Calculated properties

We ran LAK on A15 triniobium aluminide (Pm-3n) and found that its average DOS within approximately ±0.4 eV of the Fermi level is 1.226 states/eV per atom.
We ran HSE06 on Al2C4Ta3Zr3 (P3m1) and found that its average DOS within approximately ±0.4 eV of the Fermi level is 0.269 states/eV per atom.
When neutral antisite Y on the Ca sublattice in CaNSnY2 (P4/mmm) (periodic cell with 30 atoms) is calculated with LDA, the average DOS within approximately ±0.4 eV of the Fermi level is 0.469 states/eV per atom.
When NV2Zn (P6_3/mmc) is calculated with PBEsol, the average DOS within approximately ±0.4 eV of the Fermi level is 0.653 states/eV per atom.
We ran r2SCAN on neutral antisite Pd on the Zr sublattice in Pd2PtZr (P4/mmm) (periodic cell with 32 atoms) (remark: doubtful: the average over energy may be far from the value at the Fermi level itself, and can even change the other way) and found that its average DOS within approximately ±0.4 eV of the Fermi level is 0.395 states/eV per atom.
When neutral antisite Au on the Pd sublattice (site 2 of 2) in AuPd5Sr8 (I-4) (periodic cell with 28 atoms) is calculated with PBEsol, the average DOS within approximately ±0.4 eV of the Fermi level is 0.487 states/eV per atom.
We ran WC on a Ca substitutional on Ba in B3Ba4N6Sr (Im-3m) (sublattice concentration 1/8) and found that its average DOS within approximately ±0.4 eV of the Fermi level is 0.428 states/eV per atom.
When a Ca substitutional on Ba (12-fold site) in Ba2InSr (P4mm) (sublattice concentration 1/16) is calculated with PBEsol, the average DOS within approximately ±0.4 eV of the Fermi level is 1.175 states/eV per atom.